First-principles data

With HSE06, we obtain for an Al–Ti defect pair (Al_Hf–Ti_Hf) in o-hafnium oxide (No. 29) (charge 0, spin 1/2, about C1 symmetry, nucleus: Hf with 7 O at 2.02 to 2.26 Å, 2.23 Å from the atom with the most spin) (remark: a lower, rearranged state exists; the electron may be partly the host's own; the isotropic part lacks core polarization) a ¹⁷⁷Hf isotropic hyperfine parameter a_iso of -10.8 MHz and a ¹⁷⁷Hf dipolar HFC A_dip (A∥ = A_iso + 2A_dip) of -0.33 MHz.